Simulation summary

## (101)-oriented alpha-cristobalite SiO2 with 4.9 Q3 Si-OH surface sites per nm², band of the O-H stretch of weakly hydrogen-bonded OH bonded to Si (the higher in wavenumber of 2 such; 2 modes per cell) at the reacting site before the step O-SiMe3* + Al2Me6 → O-Al2Me5* + SiMe4 (earlier: SiMe3(NMe2) binds at O-H and loses NMe2 as HNMe2), 1.6 nm² cell
rev-vdW-DF2 results
remark: not checked against measurements
integrated IR absorption intensity per cell, polarised along the surface normal: 0.9 km/mol